Si, pair made of substitutional Sn and a Fe interstitial (Sn(Si)–Feᵢ), charge +1, spin 3/2, about C2v symmetry, nucleus: Fe with 9 Si at 2.42 to 2.79 Å and 1 Sn at 2.76 Å, part of the defect and with the most spin / HSE06 (remark: transition-metal guests' couplings missed their lab check; the orbital term is left out, and may be large) / ⁵⁷Fe hyperfine principal value of smallest magnitude -10.9 MHz / ⁵⁷Fe hyperfine principal value of intermediate magnitude -13.2 MHz / ⁵⁷Fe hyperfine A-tensor principal value (largest in magnitude) -18.9 MHz / core polarisation contribution to the ⁵⁷Fe Fermi contact coupling -30.0 MHz